First-principles data

Calculations on SiGe (space group P3m1) with PBE yield an a of 3.959 angstrom, a c-axis lattice parameter of 13.00 angstrom, a calculated density of 3.790 g/cm3, a mean nearest-neighbour distance of 2.422 angstrom and a shortest interatomic distance involving Si of 2.405 angstrom.
With PET-OMat-S (machine-learned potential), we obtain for rhombohedral In<sub>4</sub>GaPAs<sub>4</sub> (space group R3m) a mean atomic volume of 28 A^3/atom.
With RPBE, we obtain for CsCl-type LiAg (space group Pm-3m) a Poisson's ratio (Voigt–Reuss–Hill average) of 0.339.
Calculations on orthorhombic ScInGaN<sub>3</sub> (space group Imm2) with optB88-vdW yield an isotropic aggregate V<sub>S</sub> of 3.121 km/s and a Θ<sub>D</sub> (elastic) of 429.7 K.
Calculations on tetragonal InY<sub>2</sub>AlN<sub>4</sub> (space group P-4m2) (+0.5% [100] uniaxial strain) with SevenNet-l3i5+D3(BJ) (machine-learned potential) yield an E<sub>strained</sub> − E<sub>unstrained</sub> of 0.090 meV per atom and a uniaxial stress σ (positive in tension) of 0.371 GPa.
With MACE-MPA-0 (machine-learned potential), we obtain for BeCrN2 (space group P63/mmc) an elastic tensor component C<sub>44</sub> of 70.00 GPa, a Poisson's ratio (Voigt–Reuss–Hill average) of 0.342, a v<sub>L</sub> (polycrystal) of 8.980 km/s, an isotropic aggregate V<sub>S</sub> of 4.400 km/s and a Θ<sub>D</sub> (elastic) of 759.2 K.
Calculations on orthorhombic Fe<sub>2</sub>PtCo (space group Cmmm) with EAM (force field) (remark: without LO-TO splitting) yield a highest-frequency Γ mode without LO–TO splitting of 269 cm⁻¹.
With r2SCAN, we obtain for Au2CoGaF7 (space group Imma) a largest on-site spin moment of 2.800 μ_B.
Calculations on rhombohedral Li<sub>2</sub>NbBiO<sub>6</sub> (space group R3) with revPBE yield a theoretical E<sub>g</sub> of 0.2 eV.
Calculations on rhombohedral LiCoOSe (space group R3m) (pressure: 1.5 GPa) with PBE+U yield an electron effective mass of 2.24 m_0.
With PBE, we obtain for Cd4SSe2Te (space group Pm) (+0.75% uniaxial strain along [010]) a theoretical E<sub>g</sub> of 0.3 eV.
With SevenNet-0 (machine-learned potential), we obtain for Y3Sc2BN6 (space group Cm) a ΔH<sub>f</sub> of -1.4 eV/atom.